Relaxed structures from a DFT study of the reaction SnCl4(g) → SnCl3* + Cl* (dissociative adsorption; SnCl3 goes to the Si rest atom and Cl to the Si adatom) at an adatom and the nearest rest atom (bare Si and bare Si) on clean Si(111)-2×2 with adatoms

They can include metastable forms, forms that only their symmetry keeps from distorting, and reference structures, such as a clean host or a free molecule. Many lattices were held, and may come from another functional. Learned potentials proposed many of the starting structures, and made any amorphous part.

A slab (4 Cl, 12 H, 99 Si and 1 Sn atoms), relaxed in r2SCAN+rVV10 with the first 36 atoms held:
116
Lattice="13.3149 0 0 6.6575 11.5311 0 0 0 32.5" pbc="T T F"
H 0 0 6
H 6.657 0 6
H 3.329 1.922 6
H 9.986 1.922 6
H 6.658 3.844 6
H 13.315 3.844 6
H 3.329 5.766 6
H 9.986 5.766 6
H 6.657 7.687 6
H 13.315 7.687 6
H 9.986 9.609 6
H 16.644 9.609 6
Si 0 0 7.49
Si 6.657 0 7.49
Si 3.329 1.922 7.49
Si 9.986 1.922 7.49
Si 6.658 3.844 7.49
Si 13.315 3.844 7.49
Si 3.329 5.766 7.49
Si 9.986 5.766 7.49
Si 6.657 7.687 7.49
Si 13.315 7.687 7.49
Si 9.986 9.609 7.49
Si 16.644 9.609 7.49
Si 2.219 0 8.275
Si 8.877 0 8.275
Si 5.548 1.922 8.275
Si 12.205 1.922 8.275
Si 2.219 3.844 8.275
Si 8.877 3.844 8.275
Si 5.548 5.766 8.275
Si 12.205 5.766 8.275
Si 8.877 7.687 8.275
Si 15.534 7.687 8.275
Si 5.548 9.609 8.275
Si 12.205 9.609 8.275
Si 2.212 0.004 10.637
Si 5.544 1.922 10.584
Si 12.206 1.921 10.634
Si 15.528 3.839 10.637
Si 8.877 3.852 10.634
Si 5.555 5.77 10.637
Si 12.208 5.77 10.585
Si 8.875 7.686 10.638
Si 15.532 7.69 10.638
Si 5.55 9.605 10.585
Si 12.212 9.606 10.637
Si 15.534 11.524 10.634
Si 4.449 0.018 11.389
Si 7.737 1.923 11.376
Si 14.418 1.922 11.45
Si 4.45 3.826 11.388
Si 11.115 3.874 11.388
Si 14.399 5.765 11.402
Si 11.108 7.665 11.402
Si 17.764 7.71 11.402
Si 7.741 9.609 11.402
Si 17.77 11.5 11.388
Si 7.769 5.769 11.451
Si 14.426 9.607 11.451
Si 4.474 0.054 13.742
Si 7.714 1.924 13.715
Si 4.475 3.792 13.741
Si 11.13 3.909 13.731
Si 17.787 11.468 13.731
Si 14.397 1.923 13.821
Si 7.777 5.785 13.823
Si 14.344 5.759 13.759
Si 11.13 7.616 13.758
Si 17.786 7.76 13.758
Si 7.685 9.618 13.759
Si 14.435 9.592 13.823
Si 9.996 1.924 14.166
Si 16.639 5.772 14.188
Si 9.981 9.603 14.188
Si 3.304 1.923 14.594
Si 6.677 3.857 14.607
Si 13.335 11.52 14.606
Si 13.306 0.011 14.671
Si 13.307 3.836 14.671
Si 9.979 5.757 14.671
Si 6.657 7.685 14.664
Si 13.316 7.692 14.663
Si 16.637 9.62 14.671
Si 9.985 1.925 16.399
Si 16.625 5.786 16.463
Si 9.968 9.599 16.463
Si 3.301 1.925 16.986
Si 6.698 3.86 17.003
Si 13.359 11.519 17.002
Si 13.199 3.944 17.08
Si 10.121 5.744 17.08
Si 13.238 7.552 17.069
Si 6.583 7.827 17.07
Si 16.778 9.635 17.08
Si 19.854 11.435 17.079
Si 9.012 0.17 17.648
Si 5.548 1.923 17.599
Si 12.001 1.924 17.636
Si 9.011 3.679 17.648
Si 15.546 3.976 17.597
Si 5.417 5.793 17.598
Si 15.584 7.611 17.583
Si 8.929 7.768 17.585
Si 12.074 9.586 17.598
Si 8.885 11.405 17.597
Si 12.198 5.763 18.184
Si 18.854 9.615 18.183
Si 16.635 5.77 18.883
Si 9.975 9.609 18.88
Si 9.998 1.926 19.058
Sn 5.527 1.92 20.168
Cl 6.577 0.046 21.092
Cl 3.366 1.91 21.074
Cl 10.004 1.93 21.113
Cl 6.566 3.795 21.102

A slab (4 Cl, 12 H, 99 Si and 1 Sn atoms), relaxed in r2SCAN+rVV10 with the first 36 atoms held:
116
Lattice="13.3149 0 0 6.6575 11.5311 0 0 0 32.5" pbc="T T F"
H 0 0 6
H 6.657 0 6
H 3.329 1.922 6
H 9.986 1.922 6
H 6.658 3.844 6
H 13.315 3.844 6
H 3.329 5.766 6
H 9.986 5.766 6
H 6.657 7.687 6
H 13.315 7.687 6
H 9.986 9.609 6
H 16.644 9.609 6
Si 0 0 7.49
Si 6.657 0 7.49
Si 3.329 1.922 7.49
Si 9.986 1.922 7.49
Si 6.658 3.844 7.49
Si 13.315 3.844 7.49
Si 3.329 5.766 7.49
Si 9.986 5.766 7.49
Si 6.657 7.687 7.49
Si 13.315 7.687 7.49
Si 9.986 9.609 7.49
Si 16.644 9.609 7.49
Si 2.219 0 8.275
Si 8.877 0 8.275
Si 5.548 1.922 8.275
Si 12.205 1.922 8.275
Si 2.219 3.844 8.275
Si 8.877 3.844 8.275
Si 5.548 5.766 8.275
Si 12.205 5.766 8.275
Si 8.877 7.687 8.275
Si 15.534 7.687 8.275
Si 5.548 9.609 8.275
Si 12.205 9.609 8.275
Si 2.213 0.005 10.635
Si 5.548 1.922 10.586
Si 12.21 1.922 10.636
Si 15.527 3.839 10.635
Si 8.875 3.852 10.635
Si 5.555 5.769 10.635
Si 12.205 5.766 10.587
Si 8.874 7.683 10.636
Si 15.53 7.694 10.636
Si 5.547 9.61 10.587
Si 12.212 9.608 10.635
Si 15.532 11.525 10.635
Si 4.448 0.02 11.385
Si 7.745 1.923 11.386
Si 4.449 3.825 11.384
Si 11.109 3.866 11.395
Si 14.398 5.767 11.395
Si 11.108 7.666 11.394
Si 17.765 7.711 11.394
Si 7.741 9.608 11.395
Si 17.766 11.509 11.395
Si 14.422 1.922 11.454
Si 7.767 5.768 11.454
Si 14.425 9.609 11.455
Si 4.471 0.061 13.734
Si 7.7 1.924 13.734
Si 4.47 3.788 13.732
Si 11.135 3.912 13.748
Si 14.346 5.769 13.747
Si 11.132 7.621 13.747
Si 17.79 7.758 13.747
Si 7.688 9.61 13.747
Si 17.793 11.466 13.748
Si 14.415 1.925 13.827
Si 7.769 5.775 13.827
Si 14.428 9.605 13.828
Si 9.991 1.924 14.177
Si 16.64 5.773 14.174
Si 9.983 9.607 14.176
Si 3.319 1.925 14.62
Si 6.66 3.854 14.621
Si 13.318 11.526 14.623
Si 0.005 0.007 14.661
Si 13.32 3.841 14.661
Si 9.978 5.764 14.66
Si 6.657 7.682 14.66
Si 13.315 7.697 14.66
Si 16.636 9.614 14.661
Si 10.005 1.926 16.446
Si 16.628 5.792 16.443
Si 9.971 9.594 16.445
Si 6.641 0.027 17.019
Si 3.352 1.926 17.015
Si 6.641 3.825 17.016
Si 13.235 3.974 17.066
Si 10.136 5.771 17.065
Si 13.239 7.558 17.065
Si 6.583 7.822 17.065
Si 16.793 9.61 17.065
Si 19.891 11.404 17.067
Si 8.96 0.102 17.591
Si 12.1 1.924 17.583
Si 8.959 3.748 17.591
Si 15.576 3.971 17.588
Si 5.416 5.793 17.589
Si 15.583 7.602 17.58
Si 8.926 7.778 17.58
Si 12.074 9.587 17.59
Si 8.918 11.412 17.59
Si 5.544 1.927 17.819
Si 12.204 5.767 18.184
Si 18.861 9.611 18.184
Si 9.987 1.925 18.866
Si 16.639 5.771 18.864
Si 9.982 9.608 18.864
Cl 3.075 1.934 20.455
Sn 5.533 1.935 20.472
Cl 6.776 4.054 20.468
Cl 13.424 11.344 20.475
Cl 5.526 1.951 22.817
